Computed values

monoclinic RhBr3 (rhodium(III) bromide) (C2/m) by rev-vdW-DF2 (remark: has imaginary modes) -> nearest-neighbor Br-Br distance 3.393 Å, shortest Br-Rh interatomic distance 2.494 Å